Q: What does rev-vdW-DF2 give for an ordered monolayer of the phosphonic acid C4H11O3P (R-PO(OH)2 → RPO3* + H2, R = butyl) on pristine (110) face of RuAl (grafting density 3.19 molecules/nm², 2 per simulation cell) (remark: this kind of calculation missed its lab check; r2SCAN+rVV10's magnetism here may be an artefact; such changes were mostly too negative; the molecules pull a cation off the surface, and may etch it)?
A: The coating-induced work function change is -1.40 eV.

Task: estimate the r²SCAN+rVV10 on rescaled r²SCAN geometries result for Brᵢ in Al₃Ni₂ (P-3m1, trigonal) (Br pushes one Ni aside and takes its lattice position, Br₂ atmosphere at 1 bar, barring compound formation) (remark: not checked against measurements; the lowest interstitial has a host atom off its site, which may take a high barrier to reach).
Answer: common logarithm of the equilibrium Br-to-host atom ratio in solid solution at 100 °C -47.5, common logarithm of the equilibrium Br-to-host atom ratio in solid solution at 400 °C -28.2 and common logarithm of the equilibrium Br-to-host atom ratio in solid solution at 800 °C -19.2